{"formula": "InAl2GaSb3As", "sg": "Pm", "xc": "DFT-PBEsol", "theoretical band gap [eV]": 0.00}
{"formula": "B2 cesium bromide", "case": "(110)-plane biaxial strain: -2.4%", "xc": "DFT-r2SCAN", "electron effective mass [m_e]": 0.33}
{"formula": "Ag2B2S2TeSe", "sg": "C2", "xc": "rev-vdW-DF2", "hole mass (harmonic mean over directions) [m_e]": 0.516}
{"formula": "Mg2NiGa3", "sg": "R-3m", "xc": "DFT-r2SCAN", "density of states within about 0.4 eV of the Fermi level [states/eV per atom]": 0.332}